DFT results

At the r2SCAN level, rhombohedral Gd₂AuAl₆Si₄ in No. 166 (remark: metallic, and in good metals electrons carry most of the heat) shows a bulk over shear modulus of 1.74, a longitudinal sound speed of 5.55 km/s, a transverse sound speed of 3.16 km/s, a mean sound speed of 3.52 km/s, a Debye temperature of 387 K and a minimum lattice thermal conductivity of 0.90 W/(m K).
According to r2SCAN, monoclinic La₃Mg₂Ni₄ in No. 12 has an energy of formation of -0.19 eV per atom.
According to r2SCAN, SmTbN2 in R-3m has a mean electron mass of 0.16 electron masses.
According to r2SCAN, trigonal Rb₃NaOs₂O₈ in No. 164 has an energy of formation of -1.50 eV per atom.
At the r2SCAN+U level, tetragonal BiFeO₄ in No. 88 shows a mean electron mass of 0.20 electron masses.
At the r2SCAN+rVV10 level, orthorhombic Sr₃CaSb₂ in No. 71 shows a states at the Fermi level per eV per atom of its element (Sr 4d) of 0.16, a states at the Fermi level per eV per atom of its element (Ca 3d) of 0.18, a states at the Fermi level per eV per atom of its element (Sb 5s) of 0.006 and a states at the Fermi level per eV per atom of its element (Sb 5p) of 0.036.
According to r2SCAN+U, orthorhombic In₂CrWO₈ in No. 65 has an elastic constant (C11) of 480 GPa, an elastic constant (C12) of 46.0 GPa, an elastic constant (C13) of 165 GPa, an elastic constant (C22) of 300 GPa, an elastic constant (C23) of 107 GPa and an elastic constant (C33) of 398 GPa.
According to r2SCAN, rhombohedral Sc₄PtCu₂Ag in No. 166 has an energy of formation of -0.55 eV per atom.